compound, symmetry, system, method, result
Al4NiCuRu2, No. 99, -, r2SCAN, elastic stiffness coefficient c33 257.2 GPa; elastic stiffness coefficient c44 111.0 GPa; Poisson's ratio (Voigt–Reuss–Hill average) 0.286; aggregate compressional wave velocity VP 6.571 km/s; isotropic aggregate VS 3.596 km/s; Debye temperature (elastic) 509.6 K
Cu5Rh, No. 10, -, r2SCAN, magnetic moment per atom 0.1 μ_B/atom
C2Cl4N3P, No. 63, +1.5% biaxial strain in the (010) plane, HISS, calculated lowest direct bandgap 5.500 eV
AlGaIn4N3As3, No. 8, at 15 GPa, PBEsol, atomic volume 16 Å^3/atom